Computed values

Within PBEsol, TaNi₂Al₅(100) in I4/mmm (9.8 Å thick film) is found to have a surface energy per unit area of 1.89 J m⁻².
Within LDA, Nb substituting for Mo in alpha-MoB2 in P6/mmm (12.5% Nb) is found to have a density of states within about 0.4 eV of the Fermi energy of 0.481 states/eV per atom.
Within HSE06, double perovskite Ba₂YOsO₆(110) (11.8 Å thick film) (remark: not the ground state; doubtful: it includes the strain energy of another functional's geometry) is found to have a surface energy per unit area of 1.46 J m⁻².
Within HSE06, a neutral vacancy on the Ru sublattice (site 1 of 3) in WMoRu₅Co in Amm2 (32-atom simulation cell) is found to have a density of states within about 0.4 eV of the Fermi energy of 0.625 states/eV per atom.
Within MACE-MPA-0 (machine-learned potential), Ca₂AlNbO₆ in P2₁/c is found to have an incompressibility of 169 GPa.
A neutral vacancy on the Al sublattice (next to 8 Co) in Co₂PtNi₂Al₅ in P4mm (40-atom simulation cell) was studied in r2SCAN, where its mean radial displacement of the defect's first coordination shell (positive outward) equals -0.023 Å and its largest displacement magnitude among host-lattice atoms equals 0.085 Å.
Within HISS, the (010) surface of Ga3Al2P4Sb in Cm (5.9 Å film) is found to have a calculated band-gap energy of 1.19 eV.
Within PBEsol, Sr substituting for Ba in Ba2Pd3AuIn4 in C222 (1 in 6) is found to have a density of states within about 0.4 eV of the Fermi energy of 0.562 states/eV per atom.
Within r2SCAN, Ni3RhAl8 in Pm-3m is found to have a V/N of 15.3 Å³/atom.
TiC2O6 in P21/c was studied in r2SCAN (remark: doubtful: it relaxed to a cell whose proportions differ from the given one's by over 8%), where its formation energy equals -2.00 eV atom⁻¹.
AgIBr₂(100) in C2/m (14.7 Å thick film) was studied in rMGGAC, where its calculated direct band gap equals 1.242 eV.
Within MS1, Hf₂TaRu(110) in P4/mmm (9.1 Å thick film) is found to have a work function of 4.18 eV.
Within vdW-DF-C09, fluorite-type PtAl₂ in Fm-3m is found to have a density of states within about 0.4 eV of the Fermi energy of 0.385 states/eV per atom.
Mg₃Zr₄(101) in I4/mmm (9.1 Å thick film) was studied in r2SCAN, where its calculated band-gap energy equals 0.00 eV.
Within SG4, the (11-20) surface of BaCuTeO6 in P312 (7.7 Å film) is found to have a work function of 6.43 eV.
Within r2SCAN, a neutral vacancy on the F sublattice in SrCuF₄ in I4/mcm (24-atom simulation cell) (remark: doubtful) is found to have a total magnetization of the cell of 3 Bohr magnetons.
Ni substituting for Zn (site 2 of 3) in Y6Zn5Sn in C2/m (1 in 10) was studied in optB86b-vdW (remark: doubtful: it includes the strain energy of another functional's geometry), where its ΔE_sub equals 0.08 eV.
Within HSE12, Sr₂AgZn(110) in P4/mmm (5.4 Å thick film) is found to have a work function of 2.50 eV.
Within r2SCAN, MnPt₃Cu in Cmcm (remark: not the ground state) is found to have a calculated band-gap energy of 0.00 eV.
Within r²SCAN+rVV10, a 2D form of ordered SnPtS₀.₅Se₃.₅ in Cm (1 ML) (remark: doubtful) is found to have an electron affinity of 4.80 eV.
Within r2SCAN, ordered Ba₀.₅Sr₀.₅MnF₆ in R-3m is found to have an aggregate compressional wave velocity VP of 4.723 km s⁻¹, an aggregate shear-wave velocity VS of 2.501 km s⁻¹ and a Debye temperature ΘD from the average sound velocity of 353.5 K.
TaRu₃Ge₂(101) in P4/mmm (11.4 Å thick film) was studied in rev-vdW-DF2, where its density of states within about 0.2 eV of the Fermi energy equals 0.536 states/eV per atom.
La₄YAu₅(101) in P4/mmm (14.4 Å thick film) was studied in WC (remark: doubtful: it includes the strain energy of another functional's geometry), where its surface energy per unit area equals 1.31 J m⁻².
Within r²SCAN+rVV10, Ru2OsP12 in P1 is found to have an energy at which optical absorption first reaches 10 per micrometre of 2.038 eV, a reflectivity R(λ = 589 nm) of 43.30 %, a RI at 589 nm of 4.778, an imaginary refractive index (589 nm) of 0.568, a RI at 193 nm of 2.179 and an imaginary refractive index (193 nm) of 3.000.
Ga substituting for Ge (site 1 of 3) in Sr2PdNi3Ge4 in C222 (1 in 12) was studied in HSE06, where its density of states within about 0.4 eV of the Fermi energy equals 0.428 states/eV per atom.
Within optB88-vdW, a neutral Mg interstitial in Mg5Rh4In in P4/mmm (40-atom cell) is found to have a density of states within about 0.4 eV of the Fermi energy of 0.501 states/eV per atom.
The (100) surface of LuCuAs2 in P4/nmm (5.7 Å film) was studied in PBEsol, where its calculated band-gap energy equals 0.00 eV.
Within PBEsol, TiNbWAl(110) in P4mm (9.2 Å thick film) is found to have a density of states within about 0.2 eV of the Fermi energy of 0.861 states/eV per atom.
Within HISS, the (10-11) surface of Fe2Sb3 in R-3c (7.8 Å film) (remark: doubtful) is found to have a work function of 4.67 eV.
A neutral vacancy on the Ge sublattice (site 2 of 2) in Si₃CGe₂ in P3m1 (24-atom host supercell, chemical potentials taken from the elemental phases) was studied in LDA (remark: doubtful: it includes the strain energy of another functional's geometry), where its ΔEf equals 2.17 eV.
TiMo₆(001) in Fmmm (15.4 Å thick film) was studied in LDA, where its work function equals 5.09 eV.
Within evGW0@PBEsol, K₃ScF₆ in C2/m is found to have a calculated band-gap energy of 10.72 eV.